At the r²SCAN level, Pd2PtAg in R-3m shows a saturation magnetisation μ_0M_s of 0.13 T and a spin polarization P at the Fermi energy of -16 %. At the r²SCAN+rVV10 level, C16H14FeN6S4 in P-1 shows a saturation magnetisation μ_0M_s of 0.097 T. At the r²SCAN level, CrMnAl4 in P4/mmm shows a saturation magnetisation μ_0M_s of 0.058 T and a spin polarization P at the Fermi energy of 5 %. According to r²SCAN, La4CTe in C2/c has a saturation magnetisation μ_0M_s of 0.059 T and a spin polarization P at the Fermi energy of -21 %. According to r²SCAN, ZrCo2Ni in P4/mmm has a saturation magnetisation μ_0M_s of 0.40 T and a spin polarization P at the Fermi energy of -88 %. At the r²SCAN level, TiNb3Mn8 in Cm shows a saturation magnetisation μ_0M_s of 0.33 T and a spin polarization P at the Fermi energy of 28 %. At the r²SCAN level, ZrMnRu2 in P4/mmm shows a saturation magnetisation μ_0M_s of 0.66 T and a spin polarization P at the Fermi energy of 49 %. At the r²SCAN+rVV10 level, Rb2LiU2S6 in C2/m shows a saturation magnetisation μ_0M_s of 0.11 T.